First-principles data

Calculations on the reaction O-BBr2* + H2O → O-BBr(OH)* + HBr (co-reactant's ligand exchange; following O-H* + BBr3 → O-BBr2* + HBr; the grafted B is bonded to one O of the surface) on α-cristobalite SiO₂(101) with a single-silanol density of 4.9 nm⁻² (1.63 nm² supercell) with r2SCAN+rVV10 (remark: not checked against measurements) yield an initial-state adsorption energy ΔE_ads (negative if energetically favourable) of -1.17 eV, an E_rxn (non-interacting reactants to non-interacting products) of -0.61 eV, an energy of reaction ΔEr at the most favourable site studied (reactants and products both separated) of -0.77 eV, a reaction energy from isolated reactants to adsorbed products (before desorption) of -1.01 eV and a volatile by-product desorption energy of 0.40 eV.